According to MACE-MPA-0 (machine-learned potential), Y₂CuAgO₄ (P-6m2) has a volume per atom of 16.6 Å3/atom. At the MACE-MPA-0+D3(BJ) (machine-learned potential) level, InGa₃Tl₄Se₈ (P3m1) (-0.5% biaxial strain in the (0001) plane) shows a volume per atom of 28.0 Å3/atom.